Calculated properties

reaction 3 HfCpCl3(g) + 11/2 (CH3)2NNH2(g) → Hf3N4(s) + 3 CpH(g) + 11/2 CH3NCH2(g) + 3/2 H2(g) + 1/2 N2(g) + 9 HCl(g) + 1/2 NH3(g) by rev-vdW-DF2 (remark: this method missed its lab check, putting depositions too far uphill) => reaction energy (electronic) 7.34 eV, reaction free energy at 200 °C with each gas at 1 bar -2.14 eV, reaction free energy at 300 °C with each gas at 1 bar -3.71 eV, reaction free energy at 400 °C with each gas at 1 bar -5.29 eV
InN (space group P6_3mc) doped with 8.9×10²⁰ cm⁻³ of C replacing 2.78% of the In atoms, neutral dopant superlattice, lattice fixed at the undoped r2SCAN value, Cs site, without SOC by HSE06 on r2SCAN geometries (remark: not checked against measurements) => rigid-band Fermi level above the CBM of the pristine host at the same electron density 1.563 eV, rigid-band DOS at EF of the host at the same n-type carrier concentration 1.5e+21 per eV per cm³